Computed values

| Crystal | Space group | Functional | Density of states within about 0.4 eV of the Fermi level [states/eV per atom] |
|---|---|---|---|
| AlInNi<sub>2</sub>Pd<sub>2</sub>Ti<sub>2</sub> | P-4m2 | HISS | 0.518 |